GaAs [F-43m], Te on As's site at the coherent twin boundary on (111), a rotation twin, charge +1, relative to its site in the bulk on the polar fault's lower-energy side by r2SCAN (VASP) (remark: not checked against measurements; uncertain by about 0.005 eV from the potential step across the fault) => segregation energy in a hexagonally stacked layer 1.2 Å from the fault centre towards the cation face -0.036 eV, relative energy of the site in a cubic-stacked layer 2.1 Å from the fault centre towards the anion-terminated face -0.015 eV, segregation energy in a cubic-stacked layer 4.5 Å from the fault centre towards the cation face -0.001 eV, relative energy of the site in a cubic-stacked layer 5.3 Å from the fault centre towards the anion-terminated face 0.000 eV